DFT results

* wurtzite AlN (space group P63mc), Si on Al's site next to Zr on Al's site, charge 0, spin 1, about C1 symmetry: PBEsol on HSE06 geometries net unpaired spin on all aluminum atoms combined 0.50 electrons, net unpaired spin on all nitrogen atoms combined 0.53 electrons, net unpaired spin on all silicon atoms combined 0.03 electrons, net unpaired spin on all zirconium atoms combined 0.94 electrons